Computed values

| Formula | Case | Theory | Remark | Segregation energy from interstitial solution in bulk ruthenium (negative when the solute is bound) [eV] |
|---|---|---|---|---|
| C at the (11-24)[1-100] symmetric tilt grain boundary of hcp Ru | substituting for Ru 1.7 Å from the boundary plane, one solute atom per 0.65 nm² | r2SCAN | this method missed its lab check | -0.10 |